Q: What does the study of a defect in HSE06 (with r2SCAN+rVV10's lattice and size correction) give for Na on Y's site in YSb3Se6 (space group P21/m)?
A: The HSE06 acceptor ionisation energy of the defect, measured from the top of the valence band is 0.17 eV and the HSE06-calculated depth ΔE of the deepest defect level from the closer of Ec and Ev is 0.17 eV.

Q: What does the study of a defect in HSE06 (with r2SCAN+rVV10's lattice and size correction) give for sodium at the antimony position in Bi3SbTe6 (space group P21/m)?
A: The HSE06 acceptor ionisation energy of the defect, measured from the top of the valence band is 0.36 eV and the HSE06-calculated depth ΔE of the deepest defect level from the closer of Ec and Ev is 0.36 eV.

Task: estimate the the study of a defect in HSE06 (with r2SCAN's lattice and size correction) result for potassium at the yttrium position in Ba2O5Y2 (space group C2/m).
Answer: HSE06 acceptor ionisation energy of the defect, measured from the top of the valence band 0.77 eV and HSE06-calculated depth ΔE of the deepest defect level from the closer of Ec and Ev 1.33 eV

Q: What does the study of a defect in HSE06 (in r2SCAN+rVV10's lattice) give for cobalt at the zinc position in ordered ZnTe0.25Se0.75 (space group R3m)?
A: The HSE06 acceptor ionisation energy of the defect, measured from the top of the valence band is 1.51 eV and the HSE06-calculated depth ΔE of the deepest defect level from the closer of Ec and Ev is 0.05 eV.

Q: What does the study of a defect in HSE06 (with r2SCAN+rVV10's lattice and size correction) give for polonium at the bismuth position in BaBi2O4 (space group C2/m)?
A: The HSE06 acceptor ionisation energy of the defect, measured from the top of the valence band is 2.85 eV, the HSE06-calculated depth ΔE of the deepest defect level from the closer of Ec and Ev is 0.93 eV and the EC − ED of the dopant (HSE06) is 0.93 eV.

Q: What does the study of a defect in HSE06 (with r2SCAN's lattice and size correction) give for germanium at the indium position in InO19Ta7 (space group P-6c2)?
A: The HSE06 acceptor ionisation energy of the defect, measured from the top of the valence band is 1.90 eV, the HSE06-calculated depth ΔE of the deepest defect level from the closer of Ec and Ev is 1.72 eV and the Ge donor level below the conduction band minimum (HSE06) is 1.72 eV.

Task: estimate the the study of a defect in HSE06 (with r2SCAN+rVV10's lattice and size correction) result for cobalt at the magnesium position in zinc-blende magnesium selenide.
Answer: HSE06 acceptor ionisation energy of the defect, measured from the top of the valence band 3.43 eV and HSE06-calculated depth ΔE of the deepest defect level from the closer of Ec and Ev 0.23 eV

Task: estimate the the study of a defect in HSE06 (with r2SCAN+rVV10's lattice and size correction) result for palladium at the copper position in Cu3Ga3Se2Te4 (space group C2).
Answer: HSE06 acceptor ionisation energy of the defect, measured from the top of the valence band 0.57 eV and HSE06-calculated depth ΔE of the deepest defect level from the closer of Ec and Ev 0.57 eV

Task: estimate the the study of a defect in HSE06 (with r2SCAN+rVV10's lattice and size correction) result for copper at the cadmium position in CdSe3Zn2 (space group Cc).
Answer: HSE06 acceptor ionisation energy of the defect, measured from the top of the valence band 0.62 eV and HSE06-calculated depth ΔE of the deepest defect level from the closer of Ec and Ev 0.62 eV

Task: estimate the the study of a defect in HSE06 (with r2SCAN's lattice and size correction) result for fluorine at the oxygen position in NO3PSr2 (space group Pnma).
Answer: HSE06 acceptor ionisation energy of the defect, measured from the top of the valence band 3.07 eV, HSE06-calculated depth ΔE of the deepest defect level from the closer of Ec and Ev 2.16 eV and F donor level below the conduction band minimum (HSE06) 2.16 eV

Q: What does the study of a defect in HSE06 (with r2SCAN+rVV10's lattice and size correction) give for La on Ba's site in BaTe2F10 (space group C2/c)?
A: The HSE06 acceptor ionisation energy of the defect, measured from the top of the valence band is 4.39 eV, the HSE06-calculated depth ΔE of the deepest defect level from the closer of Ec and Ev is 2.22 eV and the EC − ED of the dopant (HSE06) is 2.22 eV.

Task: estimate the the study of a defect in HSE06 (with r2SCAN+rVV10's lattice and size correction) result for a chlorine interstitial defect in V2O5 (vanadium pentoxide) (space group Pnma).
Answer: HSE06 acceptor ionisation energy of the defect, measured from the top of the valence band 3.43 eV and HSE06-calculated depth ΔE of the deepest defect level from the closer of Ec and Ev 1.58 eV

Task: estimate the the study of a defect in HSE06 (with r2SCAN+rVV10's lattice and size correction) result for zirconium at the neodymium position in Br5Nd3S2 (space group Pnma) (remark: 4f levels left out).
Answer: HSE06 acceptor ionisation energy of the defect, measured from the top of the valence band 3.53 eV, HSE06-calculated depth ΔE of the deepest defect level from the closer of Ec and Ev 1.28 eV and EC − ED of the dopant (HSE06) 1.28 eV

Q: What does the study of a defect in HSE06 (with r2SCAN+rVV10's lattice and size correction) give for In on Cd's site in CdS2O6F2 (space group P-3)?
A: The HSE06 acceptor ionisation energy of the defect, measured from the top of the valence band is 4.51 eV, the HSE06-calculated depth ΔE of the deepest defect level from the closer of Ec and Ev is 2.18 eV and the EC − ED of the dopant (HSE06) is 2.18 eV.

Q: What does the study of a defect in HSE06 (with r2SCAN+rVV10's lattice and size correction) give for Te on Sb's site in LaSbO4 (space group P21/c)?
A: The HSE06 acceptor ionisation energy of the defect, measured from the top of the valence band is 3.54 eV, the HSE06-calculated depth ΔE of the deepest defect level from the closer of Ec and Ev is 1.59 eV and the EC − ED of the dopant (HSE06) is 1.59 eV.

Q: What does the study of a defect in HSE06 (with r2SCAN+rVV10's lattice and size correction) give for bromine at the selenium position in HIRb2Se (space group P21/m)?
A: The HSE06 acceptor ionisation energy of the defect, measured from the top of the valence band is 2.32 eV, the HSE06-calculated depth ΔE of the deepest defect level from the closer of Ec and Ev is 1.87 eV and the EC − ED of the dopant (HSE06) is 1.87 eV.